{"formula": "amorphous HfO2 with 6.7 OH/nm²", "case": "reaction O-H* + InMe3 → O-InMe2* + CH4 (InMe3 = trimethylindium) at a full inhibitor layer of butanethiol (bound by BuSH + OH* → C4H9S* + H2O; 3.3 per nm²), surface cell area 1.19 nm²", "xc": "r²SCAN+rVV10", "remark": "one patch of a glass that a learned potential made", "reacting H···C separation at the transition state [angstrom]": 1.44, "reacting In···O separation at the transition state [angstrom]": 3.11, "reacting O···H separation at the transition state [angstrom]": 1.23, "reacting In···C separation at the transition state [angstrom]": 2.34}
{"formula": "TiN(100) (clean surface)", "case": "reaction 2 PC4H10O3* → PC4H10O2* + PC4H9O3* + HO* at a full inhibitor layer of butylphosphonic acid (bound by BuPO3H2 → PC4H10O3* + ½ H2; 5.6 per nm²), surface cell area 1.78 nm²", "xc": "optB88-vdW//r²SCAN+rVV10", "remark": "r2SCAN+rVV10 missed its lab check on layers' densities and losses; other bonds change too; the products may lie far above their lowest places", "ΔE_rxn to the adsorbed products [eV]": 2.51}